DFT results

r2SCAN+rVV10 gives the Ag_Cd defect in monoclinic CdCu2GeSe4 (Pc) (on 1 of 4 sublattice sites) (remark: doubtful: it includes the strain energy of another functional's geometry) a substitution energy of 1.11 eV.
r2SCAN predicts that the Nb_Te defect in tetragonal Fr4O5Te (I4) (on 1 of 4 sublattice sites) (remark: doubtful: the cell's symmetry or starting geometry may have kept it from a lower structure) has a substitution energy of -4.68 eV.
PET-OMat-S (machine-learned potential) predicts that the Nb_Hf defect in a sheet of HfS4Ti (on 1 of 6 sublattice sites) has a substitution energy of 1.87 eV.
r2SCAN predicts that the C_O defect in rhombohedral Ca4IrO6 (R-3c) (on 1 of 24 sublattice sites) has a substitution energy of 5.51 eV.
r2SCAN+rVV10 predicts that the P_Te defect (site 1 of 2) in trigonal Mo3NbSe6Te2 (P3m1) (on 1 of 8 sublattice sites) has a substitution energy of 0.47 eV.
PET-OMAD-S (machine-learned potential) predicts that the Al_Zn defect in hexagonal Mg3Pt3Zn2 (P63/mcm) (on 1 of 8 sublattice sites) has a substitution energy of -0.85 eV.
PBEsol gives P substituting for N (site 2 of 3) in Ga2AlN3 (Cc) (1 in 24) a substitution energy of 2.76 eV.
r2SCAN+D3(BJ) predicts that Ta substituting for Zr (next to 6 Se) in Zr2TiS2Se4 (P3m1) (1 in 8) has a substitution energy of 1.91 eV.